Simulation summary

compound & symmetry & case & method & remark & density of electronic states g(E) within roughly 0.4 eV on either side of the Fermi level [states/eV per atom] \\
\hline
RuCoAl2 & Fm-3m & - & PBE & doubtful & 0.497 \\
Al₄Hf₃C₆ & R3̄m & - & r2SCAN & - & 0.125 \\
Nb₂CS₂ & - & S-site P in a sheet, doped with 25% phosphorus & r2SCAN & - & 0.324 \\
Cu3Se2 & Cm & Cl substituting for Se, 1 in 12 & SCAN & doubtful & 0.506 \\
IrAl3 & Pm-3m & - & PBEsol & - & 0.286 \\
TaMoS2Se2 & P-6m2 & - & optB88-vdW & doubtful & 0.398 \\
AlCu & P1̄ & Cu-site Ag (site 1 of 3), doped with 20% silver & PBEsol & - & 0.215 \\
ZrPdTe₄ & C2/m & - & LAK & - & 0.464 \\